DFT results

When Ca3InO4 (Pm-3m) is calculated with r2SCAN, the width of the clear window above the lowest plasmon is 1.26 eV, the width of the hyperbolic range of photon energy is 0.00 eV, the chroma C* is 26, the lightness L* is 30, the redness a* is 2 and the yellowness b* is -26.
We ran HSE06 on Be5Se4S (R3m, rhombohedral) and found that its theoretical least direct gap is 4.42 eV.
We ran r2SCAN on Co2Si3Te3 (R-3, rhombohedral) and found that its magnetic moment is 0.00 μB/atom.
When the GaSb (601) surface (Pbam, orthorhombic) is calculated with r2SCAN+rVV10, the surface energy is 0.58 J/m2.